HSE06 gives a S_Si center in 4H-SiC (P63mc, no. 186) (4H polytype, charge -1, spin 1/2, on the quasi-cubic site of Si, about Cs symmetry, nucleus: S with 3 C at 1.87 to 1.92 Å, part of the defect, 1.91 Å from the atom with the most spin) (remark: the isotropic part lacks core polarization) a ³³S principal hyperfine coupling constant of smallest magnitude of 694 MHz, a sulfur-33 hyperfine interaction principal value of second-largest magnitude of 700 MHz and a largest-magnitude principal value of the ³³S hyperfine tensor of 729 MHz.
HSE06 gives Ba on Hf's site next to S on O's site in monoclinic HfO2 (P21/c) (charge +1, spin 1/2, on the O site with 3 Hf at a mean 2.08 Å, about C1 symmetry, nucleus: S with 2 O at 1.66 to 2.02 Å, 3 Hf at 2.48 to 3.21 Å and 1 Ba at 2.84 Å, part of the defect and with the most spin) (remark: this charge is never the stable one; the isotropic part lacks core polarization) a ³³S principal hyperfine coupling constant of smallest magnitude of 149 MHz, a sulfur-33 hyperfine interaction principal value of second-largest magnitude of 156 MHz and a largest-magnitude principal value of the ³³S hyperfine tensor of 313 MHz.
HSE06 predicts that Li on Ga's site next to S on O's site in beta-Ga2O3 (C2/m) (charge -1, spin 1/2, on the Ga site with 4 O at a mean 1.84 Å and the O site with 3 Ga at a mean 1.91 Å, about Cs symmetry, nucleus: S with 2 Ga at 2.30 Å and 1 Li at 2.37 Å, part of the defect and with the most spin) (remark: this charge is never the stable one; the isotropic part lacks core polarization) has a ³³S principal hyperfine coupling constant of smallest magnitude of -60.0 MHz, a sulfur-33 hyperfine interaction principal value of second-largest magnitude of -61.4 MHz and a largest-magnitude principal value of the ³³S hyperfine tensor of 166 MHz.